{"formula": "K2HSI", "sg": "P2_1/m", "xc": "PBEsol", "lowest optical phonon at the zone centre (negative if imaginary) [cm⁻¹]": 31.62, "mean electronic relative permittivity": 2.976, "long-wavelength refractive index (mean over directions)": 1.725}
{"formula": "TiMoSiC3", "sg": "P3m1", "xc": "PET-OMat-S (machine-learned potential)", "lowest optical phonon at the zone centre (negative if imaginary) [cm⁻¹]": 56.27}
{"formula": "Al3N2As", "sg": "P3m1", "case": "on the lattice of Ga3N2As", "xc": "r2SCAN", "lowest optical phonon at the zone centre (negative if imaginary) [cm⁻¹]": 59.74}
{"formula": "ordered GaP0.5As0.5", "sg": "P3m1", "case": "+3.38% shear strain between [11-20] and [1-100]", "xc": "MACE-MPA-0+D3(BJ) (machine-learned potential)", "lowest optical phonon at the zone centre (negative if imaginary) [cm⁻¹]": 39.88}